Formula  Space group  System  Method  Remark  Result
zinc oxide  -  Mo on the Zn site, N_defect = 1e20 cm^-3, charge state +4, free-carrier scattering omitted  HSE06 (partly with r²SCAN force constants) + T-matrix and Boltzmann transport  the same calculation in r2SCAN missed its lab check on dopants that give free carriers; the defect's scattering is probably a little low; the change in the bonds probably reaches beyond the atoms calculated; rough, as an atom is too loosely held to be harmonic  mean phonon scattering rate at 1.5 THz due solely to defect-induced IFC changes 140 ns⁻¹; mean phonon scattering rate at 2 THz due solely to defect-induced IFC changes 200 ns⁻¹; mean phonon scattering rate at 3 THz due solely to defect-induced IFC changes 150 ns⁻¹; mean phonon scattering rate at 4 THz due solely to defect-induced IFC changes 140 ns⁻¹
aluminum nitride  -  H on the N site, defect charge -1, 1 unpaired spin, H shifted off its lattice site, akin to an interstitial-vacancy complex, no phonon scattering by electrons or holes, 1E20 defects/cc  PBEsol (partly with r²SCAN force constants) + T-matrix and Boltzmann transport  the same calculation in r2SCAN missed its lab check on dopants that give free carriers; the defect's scattering is probably a little low; leaves out scattering by the defect's spin or reorientation; the change in the bonds probably reaches beyond the atoms calculated; from a small supercell, whose images affect the defect strongly  mean phonon scattering rate at 2 THz due solely to defect-induced IFC changes 8.0 ns⁻¹; mean phonon scattering rate at 3 THz due solely to defect-induced IFC changes 150 ns⁻¹; mean phonon scattering rate at 4 THz due solely to defect-induced IFC changes 190 ns⁻¹; mean phonon scattering rate at 6 THz due solely to defect-induced IFC changes 150 ns⁻¹; mean phonon scattering rate at 8 THz due solely to defect-induced IFC changes 120 ns⁻¹; mean phonon scattering rate at 12 THz due solely to defect-induced IFC changes 150 ns⁻¹
beta-Si3N4  P63/m  Fe on Si's site, charge -2, 4 unpaired electrons, no free-carrier scattering, 1e20 defects/cm³  r²SCAN + T-matrix and Boltzmann transport  this method missed its lab check on dopants that give free carriers; the defect's scattering is probably a little low; leaves out scattering by the defect's spin or reorientation; this method makes the pure crystal's conductivity far too high  mean phonon scattering rate at 2 THz due solely to defect-induced IFC changes 1.7 ns⁻¹; mean phonon scattering rate at 3 THz due solely to defect-induced IFC changes 25 ns⁻¹; mean phonon scattering rate at 4 THz due solely to defect-induced IFC changes 170 ns⁻¹; mean phonon scattering rate at 6 THz due solely to defect-induced IFC changes 220 ns⁻¹; mean phonon scattering rate at 8 THz due solely to defect-induced IFC changes 180 ns⁻¹; mean phonon scattering rate at 12 THz due solely to defect-induced IFC changes 140 ns⁻¹
MgO  Fm-3m  Pb on Mg's site, neutral, 1e20 defects/cm³  HSE06 (partly with r²SCAN force constants) + T-matrix and Boltzmann transport  the same calculation in r2SCAN missed its lab check  mean phonon scattering rate at 2 THz due solely to defect-induced IFC changes 0.32 ns⁻¹; mean phonon scattering rate at 3 THz due solely to defect-induced IFC changes 2.0 ns⁻¹; mean phonon scattering rate at 4 THz due solely to defect-induced IFC changes 8.9 ns⁻¹; mean phonon scattering rate at 6 THz due solely to defect-induced IFC changes 140 ns⁻¹; mean phonon scattering rate at 8 THz due solely to defect-induced IFC changes 140 ns⁻¹; mean phonon scattering rate at 12 THz due solely to defect-induced IFC changes 200 ns⁻¹
silicon  -  substitutional Ta atom, 1 × 10^20 defects per cm^3, each with charge -1 and 2 unpaired electrons, no phonon scattering by free carriers  PBEsol (partly with r²SCAN force constants) + T-matrix and Boltzmann transport  the same calculation in r2SCAN missed its lab check on dopants that give free carriers; leaves out scattering by the defect's spin or reorientation; from a small supercell, whose images affect the defect strongly  mean phonon scattering rate at 1 THz due solely to defect-induced IFC changes 0.33 ns⁻¹; mean phonon scattering rate at 1.5 THz due solely to defect-induced IFC changes 1.9 ns⁻¹; mean phonon scattering rate at 2 THz due solely to defect-induced IFC changes 7.8 ns⁻¹; mean phonon scattering rate at 3 THz due solely to defect-induced IFC changes 290 ns⁻¹; mean phonon scattering rate at 4 THz due solely to defect-induced IFC changes 160 ns⁻¹; mean phonon scattering rate at 6 THz due solely to defect-induced IFC changes 110 ns⁻¹
4H-silicon carbide  -  Au on the Si site, 4H structure, defect on Si_h with net charge -1 and 2 unpaired electrons, carrier scattering not included, 1e20 defects per cm³  r²SCAN + T-matrix and Boltzmann transport  this method missed its lab check on dopants that give free carriers; the defect's scattering is probably a little low; leaves out scattering by the defect's spin or reorientation; the force constants are rough; sensitive to a small gap between the defect's levels  mean phonon scattering rate at 2 THz due solely to defect-induced IFC changes 7.6 ns⁻¹; mean phonon scattering rate at 3 THz due solely to defect-induced IFC changes 81 ns⁻¹; mean phonon scattering rate at 4 THz due solely to defect-induced IFC changes 550 ns⁻¹; mean phonon scattering rate at 6 THz due solely to defect-induced IFC changes 210 ns⁻¹; mean phonon scattering rate at 8 THz due solely to defect-induced IFC changes 160 ns⁻¹; mean phonon scattering rate at 12 THz due solely to defect-induced IFC changes 110 ns⁻¹
monoclinic hafnium oxide  P2₁/c, #14  H in an interstitial position, N_defect = 1e20 cm^-3, charge state -1, free-carrier scattering omitted  PBEsol (partly with r²SCAN force constants) + T-matrix and Boltzmann transport  the same calculation in r2SCAN missed its lab check on dopants that give free carriers; the defect's scattering is probably a little low; the host's anharmonic force constants fit less well than usual  mean phonon scattering rate at 1.5 THz due solely to defect-induced IFC changes 2.6 ns⁻¹; mean phonon scattering rate at 2 THz due solely to defect-induced IFC changes 17 ns⁻¹; mean phonon scattering rate at 3 THz due solely to defect-induced IFC changes 37 ns⁻¹; mean phonon scattering rate at 4 THz due solely to defect-induced IFC changes 40 ns⁻¹; mean phonon scattering rate at 6 THz due solely to defect-induced IFC changes 61 ns⁻¹; mean phonon scattering rate at 8 THz due solely to defect-induced IFC changes 88 ns⁻¹
indium gallium zinc oxide  R3m, #160  Pt on the In site, modeled as ordered, q = +1 defects at 1E20/cm³, no phonon scattering by electrons or holes  HSE06 (partly with r²SCAN force constants) + T-matrix and Boltzmann transport  the same calculation in r2SCAN missed its lab check on dopants that give free carriers; the defect's scattering is probably a little low; the real, disordered material conducts heat much less well  mean phonon scattering rate at 0.5 THz due solely to defect-induced IFC changes 0.0070 ns⁻¹; mean phonon scattering rate at 1 THz due solely to defect-induced IFC changes 0.10 ns⁻¹; mean phonon scattering rate at 1.5 THz due solely to defect-induced IFC changes 0.58 ns⁻¹; mean phonon scattering rate at 2 THz due solely to defect-induced IFC changes 2.4 ns⁻¹; mean phonon scattering rate at 3 THz due solely to defect-induced IFC changes 48 ns⁻¹; mean phonon scattering rate at 4 THz due solely to defect-induced IFC changes 48 ns⁻¹
zinc-blende GeSi  -  Ni on the Ge site, modeled as ordered, uncharged defects at 1E20/cm³  PBEsol (partly with r²SCAN force constants) + T-matrix and Boltzmann transport  the same calculation in r2SCAN missed its lab check; rough, as its electronic state depends on the k-points; the real, disordered material conducts heat much less well; the force constants are rough  mean phonon scattering rate at 0.5 THz due solely to defect-induced IFC changes 0.68 ns⁻¹; mean phonon scattering rate at 1 THz due solely to defect-induced IFC changes 39 ns⁻¹; mean phonon scattering rate at 1.5 THz due solely to defect-induced IFC changes 280 ns⁻¹; mean phonon scattering rate at 2 THz due solely to defect-induced IFC changes 61 ns⁻¹; mean phonon scattering rate at 3 THz due solely to defect-induced IFC changes 100 ns⁻¹; mean phonon scattering rate at 4 THz due solely to defect-induced IFC changes 74 ns⁻¹
cubic boron arsenide  -  O in an interstitial position, charge state 0, 1×10²⁰ defects per cm³  r²SCAN + T-matrix and Boltzmann transport  this method missed its lab check; rough, as an atom is too loosely held to be harmonic  mean phonon scattering rate at 1.5 THz due solely to defect-induced IFC changes 0.072 ns⁻¹; mean phonon scattering rate at 2 THz due solely to defect-induced IFC changes 1.7 ns⁻¹; mean phonon scattering rate at 3 THz due solely to defect-induced IFC changes 12 ns⁻¹; mean phonon scattering rate at 4 THz due solely to defect-induced IFC changes 22 ns⁻¹; mean phonon scattering rate at 6 THz due solely to defect-induced IFC changes 38 ns⁻¹; mean phonon scattering rate at 8 THz due solely to defect-induced IFC changes 34 ns⁻¹
indium nitride  -  F on the N site, N_defect = 1e20 cm^-3, charge state +2, free-carrier scattering omitted  r²SCAN + T-matrix and Boltzmann transport  this method missed its lab check on dopants that give free carriers; the defect's scattering is probably a little low  mean phonon scattering rate at 0.5 THz due solely to defect-induced IFC changes 0.015 ns⁻¹; mean phonon scattering rate at 1 THz due solely to defect-induced IFC changes 0.31 ns⁻¹; mean phonon scattering rate at 1.5 THz due solely to defect-induced IFC changes 2.5 ns⁻¹; mean phonon scattering rate at 2 THz due solely to defect-induced IFC changes 23 ns⁻¹; mean phonon scattering rate at 3 THz due solely to defect-induced IFC changes 56 ns⁻¹; mean phonon scattering rate at 4 THz due solely to defect-induced IFC changes 43 ns⁻¹
gallium arsenide  -  Cu in an interstitial position, N_defect = 1e20 cm^-3, charge state +1, free-carrier scattering omitted  r²SCAN + T-matrix and Boltzmann transport  this method missed its lab check on dopants that give free carriers; the defect's scattering is probably a little low; rough, as an atom is too loosely held to be harmonic  mean phonon scattering rate at 0.5 THz due solely to defect-induced IFC changes 0.0082 ns⁻¹; mean phonon scattering rate at 1 THz due solely to defect-induced IFC changes 0.19 ns⁻¹; mean phonon scattering rate at 1.5 THz due solely to defect-induced IFC changes 2.4 ns⁻¹; mean phonon scattering rate at 2 THz due solely to defect-induced IFC changes 31 ns⁻¹; mean phonon scattering rate at 3 THz due solely to defect-induced IFC changes 36 ns⁻¹; mean phonon scattering rate at 4 THz due solely to defect-induced IFC changes 48 ns⁻¹
zinc-blende boron nitride  -  Hf on the B site, N_defect = 1e20 cm^-3, charge state +1, free-carrier scattering omitted  HSE06 (partly with r²SCAN force constants) + T-matrix and Boltzmann transport  the same calculation in r2SCAN missed its lab check on dopants that give free carriers; the defect's scattering is probably a little low; from a small supercell, whose images affect the defect strongly  mean phonon scattering rate at 3 THz due solely to defect-induced IFC changes 1.5 ns⁻¹; mean phonon scattering rate at 4 THz due solely to defect-induced IFC changes 5.7 ns⁻¹; mean phonon scattering rate at 6 THz due solely to defect-induced IFC changes 56 ns⁻¹; mean phonon scattering rate at 8 THz due solely to defect-induced IFC changes 420 ns⁻¹; mean phonon scattering rate at 12 THz due solely to defect-induced IFC changes 210 ns⁻¹; mean phonon scattering rate at 16 THz due solely to defect-induced IFC changes 140 ns⁻¹
C  Fd-3m  Pt on C's site, charge +1, 1 unpaired electron, no free-carrier scattering, 1e20 defects/cm³  HSE06 (partly with r²SCAN force constants) + T-matrix and Boltzmann transport  the same calculation in r2SCAN missed its lab check on dopants that give free carriers; leaves out scattering by the defect's spin or reorientation; rough, as its electronic state depends on the k-points; the force constants are rough  mean phonon scattering rate at 4 THz due solely to defect-induced IFC changes 4.5 ns⁻¹; mean phonon scattering rate at 6 THz due solely to defect-induced IFC changes 47 ns⁻¹; mean phonon scattering rate at 8 THz due solely to defect-induced IFC changes 440 ns⁻¹; mean phonon scattering rate at 12 THz due solely to defect-induced IFC changes 160 ns⁻¹; mean phonon scattering rate at 16 THz due solely to defect-induced IFC changes 140 ns⁻¹; mean phonon scattering rate at 24 THz due solely to defect-induced IFC changes 110 ns⁻¹
zinc-blende boron phosphide  F4̄3m, #216  Sb on the B site, net charge +1, 1 unpaired e⁻, 1E20 defects/cc, free-carrier scattering omitted  HSE06 (partly with r²SCAN force constants) + T-matrix and Boltzmann transport  the same calculation in r2SCAN missed its lab check on dopants that give free carriers; leaves out scattering by the defect's spin or reorientation; from a small supercell, whose images affect the defect strongly  mean phonon scattering rate at 1.5 THz due solely to defect-induced IFC changes 0.13 ns⁻¹; mean phonon scattering rate at 2 THz due solely to defect-induced IFC changes 0.45 ns⁻¹; mean phonon scattering rate at 3 THz due solely to defect-induced IFC changes 3.0 ns⁻¹; mean phonon scattering rate at 4 THz due solely to defect-induced IFC changes 25 ns⁻¹; mean phonon scattering rate at 6 THz due solely to defect-induced IFC changes 100 ns⁻¹; mean phonon scattering rate at 8 THz due solely to defect-induced IFC changes 120 ns⁻¹
aluminum antimonide  -  B on the Sb site, N_defect = 1e20 cm^-3, charge state -2, free-carrier scattering omitted  r²SCAN + T-matrix and Boltzmann transport  this method missed its lab check on dopants that give free carriers; the defect's scattering is probably a little low  mean phonon scattering rate at 0.5 THz due solely to defect-induced IFC changes 0.015 ns⁻¹; mean phonon scattering rate at 1 THz due solely to defect-induced IFC changes 0.38 ns⁻¹; mean phonon scattering rate at 1.5 THz due solely to defect-induced IFC changes 4.2 ns⁻¹; mean phonon scattering rate at 2 THz due solely to defect-induced IFC changes 29 ns⁻¹; mean phonon scattering rate at 3 THz due solely to defect-induced IFC changes 68 ns⁻¹
indium arsenide  -  Ge on the As site, N_defect = 1e20 cm^-3, charge state -1, free-carrier scattering omitted  r²SCAN + T-matrix and Boltzmann transport  this method missed its lab check on dopants that give free carriers; the defect's scattering is probably a little low; the change in the bonds probably reaches beyond the atoms calculated; the host's gap nearly or wholly closes in this functional  mean phonon scattering rate at 0.5 THz due solely to defect-induced IFC changes 0.0082 ns⁻¹; mean phonon scattering rate at 1 THz due solely to defect-induced IFC changes 0.36 ns⁻¹; mean phonon scattering rate at 1.5 THz due solely to defect-induced IFC changes 16 ns⁻¹; mean phonon scattering rate at 2 THz due solely to defect-induced IFC changes 9.4 ns⁻¹
indium phosphide  -  As on the In site, N_defect = 1e20 cm^-3, charge state +2, free-carrier scattering omitted  PBEsol (partly with r²SCAN force constants) + T-matrix and Boltzmann transport  the same calculation in r2SCAN missed its lab check on dopants that give free carriers; the defect's scattering is probably a little low  mean phonon scattering rate at 0.5 THz due solely to defect-induced IFC changes 0.0082 ns⁻¹; mean phonon scattering rate at 1 THz due solely to defect-induced IFC changes 0.26 ns⁻¹; mean phonon scattering rate at 1.5 THz due solely to defect-induced IFC changes 12 ns⁻¹; mean phonon scattering rate at 2 THz due solely to defect-induced IFC changes 61 ns⁻¹; mean phonon scattering rate at 3 THz due solely to defect-induced IFC changes 24 ns⁻¹
beta-Ga2O3  C2/m  Sb on Ga's site, octahedral Ga site, charge +2, no free-carrier scattering, 1e20 defects/cm³  PBEsol (partly with r²SCAN force constants) + T-matrix and Boltzmann transport  the same calculation in r2SCAN missed its lab check on dopants that give free carriers; the defect's scattering is probably a little low; the longest shear waves are probably too slow  mean phonon scattering rate at 1 THz due solely to defect-induced IFC changes 0.12 ns⁻¹
zinc-blende AlAs  F-43m  S on As's site, charge +1, no free-carrier scattering, 1e20 defects/cm³  PBEsol (partly with r²SCAN force constants) + T-matrix and Boltzmann transport  the same calculation in r2SCAN missed its lab check on dopants that give free carriers; the defect's scattering is probably a little low  mean phonon scattering rate at 0.5 THz due solely to defect-induced IFC changes 0.00045 ns⁻¹; mean phonon scattering rate at 1 THz due solely to defect-induced IFC changes 0.011 ns⁻¹; mean phonon scattering rate at 1.5 THz due solely to defect-induced IFC changes 0.11 ns⁻¹; mean phonon scattering rate at 2 THz due solely to defect-induced IFC changes 1.3 ns⁻¹; mean phonon scattering rate at 3 THz due solely to defect-induced IFC changes 19 ns⁻¹; mean phonon scattering rate at 4 THz due solely to defect-induced IFC changes 21 ns⁻¹
gallium phosphide  -  Si on the Ga site, N_defect = 1e20 cm^-3, charge state +1, free-carrier scattering omitted  PBEsol (partly with r²SCAN force constants) + T-matrix and Boltzmann transport  the same calculation in r2SCAN missed its lab check on dopants that give free carriers; the defect's scattering is probably a little low  mean phonon scattering rate at 0.5 THz due solely to defect-induced IFC changes 0.00097 ns⁻¹; mean phonon scattering rate at 1 THz due solely to defect-induced IFC changes 0.016 ns⁻¹; mean phonon scattering rate at 1.5 THz due solely to defect-induced IFC changes 0.12 ns⁻¹; mean phonon scattering rate at 2 THz due solely to defect-induced IFC changes 1.1 ns⁻¹; mean phonon scattering rate at 3 THz due solely to defect-induced IFC changes 21 ns⁻¹
wurtzite GaN  P63mc  O on N's site, charge +1, no free-carrier scattering, 1e20 defects/cm³  r²SCAN + T-matrix and Boltzmann transport  this method missed its lab check on dopants that give free carriers; the defect's scattering is probably a little low  mean phonon scattering rate at 1 THz due solely to defect-induced IFC changes 0.0048 ns⁻¹; mean phonon scattering rate at 1.5 THz due solely to defect-induced IFC changes 0.028 ns⁻¹; mean phonon scattering rate at 2 THz due solely to defect-induced IFC changes 0.10 ns⁻¹; mean phonon scattering rate at 3 THz due solely to defect-induced IFC changes 0.82 ns⁻¹; mean phonon scattering rate at 4 THz due solely to defect-induced IFC changes 7.4 ns⁻¹; mean phonon scattering rate at 6 THz due solely to defect-induced IFC changes 17 ns⁻¹
α-alumina  -  Au on the Al site, N_defect = 1e20 cm^-3, charge state +2, free-carrier scattering omitted  r²SCAN + T-matrix and Boltzmann transport  this method missed its lab check on dopants that give free carriers; the defect's scattering is probably a little low  mean phonon scattering rate at 2 THz due solely to defect-induced IFC changes 0.49 ns⁻¹; mean phonon scattering rate at 3 THz due solely to defect-induced IFC changes 2.6 ns⁻¹; mean phonon scattering rate at 4 THz due solely to defect-induced IFC changes 8.5 ns⁻¹; mean phonon scattering rate at 6 THz due solely to defect-induced IFC changes 42 ns⁻¹; mean phonon scattering rate at 8 THz due solely to defect-induced IFC changes 80 ns⁻¹; mean phonon scattering rate at 12 THz due solely to defect-induced IFC changes 140 ns⁻¹
monoclinic ZrO2  P21/c  H on O's site, threefold O site, charge +1, no free-carrier scattering, 1e20 defects/cm³  HSE06 (partly with r²SCAN force constants) + T-matrix and Boltzmann transport  the same calculation in r2SCAN missed its lab check on dopants that give free carriers; the defect's scattering is probably a little low; the host's anharmonic force constants fit less well than usual  mean phonon scattering rate at 1.5 THz due solely to defect-induced IFC changes 0.44 ns⁻¹; mean phonon scattering rate at 2 THz due solely to defect-induced IFC changes 1.5 ns⁻¹; mean phonon scattering rate at 3 THz due solely to defect-induced IFC changes 9.4 ns⁻¹; mean phonon scattering rate at 4 THz due solely to defect-induced IFC changes 30 ns⁻¹; mean phonon scattering rate at 6 THz due solely to defect-induced IFC changes 58 ns⁻¹; mean phonon scattering rate at 8 THz due solely to defect-induced IFC changes 85 ns⁻¹
cubic indium oxide  -  H in an interstitial position, N_defect = 1e20 cm^-3, charge state +1, free-carrier scattering omitted  HSE06 (partly with r²SCAN force constants) + T-matrix and Boltzmann transport  the same calculation in r2SCAN missed its lab check on dopants that give free carriers; the defect's scattering is probably a little low  mean phonon scattering rate at 0.5 THz due solely to defect-induced IFC changes 0.0091 ns⁻¹; mean phonon scattering rate at 1 THz due solely to defect-induced IFC changes 0.16 ns⁻¹; mean phonon scattering rate at 1.5 THz due solely to defect-induced IFC changes 0.89 ns⁻¹; mean phonon scattering rate at 2 THz due solely to defect-induced IFC changes 3.5 ns⁻¹; mean phonon scattering rate at 3 THz due solely to defect-induced IFC changes 20 ns⁻¹; mean phonon scattering rate at 4 THz due solely to defect-induced IFC changes 26 ns⁻¹
germanium  -  substitutional Li atom, 1E20 defects/cm3 of charge -3, Li shifted off its lattice site (interstitial-like, adjacent vacancy), phonon scattering by carriers not included  HSE06 (partly with r²SCAN force constants) + T-matrix and Boltzmann transport  the same calculation in r2SCAN missed its lab check on dopants that give free carriers; rough, as its electronic state depends on the k-points; rough, as an atom is too loosely held to be harmonic  mean phonon scattering rate at 0.5 THz due solely to defect-induced IFC changes 0.27 ns⁻¹; mean phonon scattering rate at 1 THz due solely to defect-induced IFC changes 6.3 ns⁻¹; mean phonon scattering rate at 1.5 THz due solely to defect-induced IFC changes 61 ns⁻¹; mean phonon scattering rate at 2 THz due solely to defect-induced IFC changes 120 ns⁻¹; mean phonon scattering rate at 3 THz due solely to defect-induced IFC changes 100 ns⁻¹; mean phonon scattering rate at 4 THz due solely to defect-induced IFC changes 140 ns⁻¹
rutile tin dioxide  P4₂/mnm, #136  In on the Sn site, N_defect = 1e20 cm^-3, charge state -1, free-carrier scattering omitted  HSE06 (partly with r²SCAN force constants) + T-matrix and Boltzmann transport  the same calculation in r2SCAN missed its lab check on dopants that give free carriers; the defect's scattering is probably a little low  mean phonon scattering rate at 1.5 THz due solely to defect-induced IFC changes 0.099 ns⁻¹; mean phonon scattering rate at 2 THz due solely to defect-induced IFC changes 0.39 ns⁻¹; mean phonon scattering rate at 3 THz due solely to defect-induced IFC changes 9.3 ns⁻¹; mean phonon scattering rate at 4 THz due solely to defect-induced IFC changes 15 ns⁻¹; mean phonon scattering rate at 6 THz due solely to defect-induced IFC changes 22 ns⁻¹; mean phonon scattering rate at 8 THz due solely to defect-induced IFC changes 50 ns⁻¹